When TiTcO4 [Pnc2] is calculated with HSE06, the calculated band gap E_g is 2.4 eV.

When Nb₂Li₅O₈ [P1, #1] is calculated with HSE06, the calculated band gap E_g is 2.4 eV.

We ran r²SCAN on RuZrCu₂O₆ [P1, #1] and found that its calculated band gap E_g is 0.0 eV.

When SiBCP [R3m, #160] is calculated with HSE06, the calculated band gap E_g is 1.5 eV.

When C54 titanium digermanide [Fddd, #70] is calculated with r²SCAN, the calculated band gap E_g is 0.0 eV. As measured, TiGe2 (Fddd) has a band gap of 0 eV (metallic, no gap).

We ran HSE06 on TcPt₂O₆ [P3̄1m, #162] and found that its calculated band gap E_g is 2.1 eV.

We ran HSE06 on ScEuCsF₇ [Cmcm, #63] and found that its calculated band gap E_g is 4.8 eV.

We ran HSE06 on Mg₅Te₄S [I4̄, #82] and found that its calculated band gap E_g is 3.3 eV.

When TaTiCuO₅ [C2/m, #12] is calculated with HSE06, the calculated band gap E_g is 2.2 eV.

We ran HSE06 on hexagonal caesium nickel fluoride [P6₃/mmc, #194] and found that its calculated band gap E_g is 6.2 eV.

We ran r²SCAN on MnFeHfN3 [Cmc21] and found that its calculated band gap E_g is 0.9 eV.

We ran HSE06 on RbK5Si6B18 [P3m1] and found that its calculated band gap E_g is 3.1 eV.

We ran HSE06 on SiB₂O₅ [P2₁, #4] and found that its calculated band gap E_g is 8.1 eV.

When BiPt₂NaFr₃Sb₃ [Pm, #6] is calculated with r²SCAN+rVV10, the calculated band gap E_g is 0.7 eV.

We ran r²SCAN on In3O5 [P-1] and found that its calculated band gap E_g is 1.6 eV.

When Sn₃In₄O₁₂ [R3, #146] is calculated with HSE06, the calculated band gap E_g is 2.6 eV. Experimentally, Sn3In4O12 (R-3) has an optical gap of 3.5 eV (rough estimate from transmission spectrum, degenerate n-type sputtered film, optical transmission).